Calculations on Pt4Sn12Bi in Im-3 with r2SCAN yield a plasma frequency of 4.18 eV, an rms Fermi velocity ⟨v_F²⟩^(1/2) of 5.61 ×10⁵ m/s and a figure of merit ρ0λ of 17.1 ×10⁻¹⁶ Ω m².

With r2SCAN, we obtain for Ba3MgZn in Cmcm a plasma frequency of 2.87 eV, an rms Fermi velocity ⟨v_F²⟩^(1/2) of 3.71 ×10⁵ m/s, a figure of merit ρ0λ of 23.5 ×10⁻¹⁶ Ω m², a plasma frequency along the direction where it is lowest of 1.92 eV, a plasma frequency along the direction where it is highest of 3.27 eV and a ρ × λ (best axis) of 18.3 ×10⁻¹⁶ Ω m².

With r2SCAN+rVV10, we obtain for Y4GaGeTe2 in P2/m a plasma frequency of 2.42 eV, an rms Fermi velocity ⟨v_F²⟩^(1/2) of 3.42 ×10⁵ m/s, a figure of merit ρ0λ of 31.1 ×10⁻¹⁶ Ω m², a plasma frequency along the direction where it is lowest of 1.64 eV, a plasma frequency along the direction where it is highest of 2.76 eV and a ρ × λ (best axis) of 24.7 ×10⁻¹⁶ Ω m².

With r2SCAN, we obtain for ScFeNiAl in F-43m a plasma frequency of 1.85 eV, an rms Fermi velocity ⟨v_F²⟩^(1/2) of 1.81 ×10⁵ m/s and a figure of merit ρ0λ of 29.1 ×10⁻¹⁶ Ω m².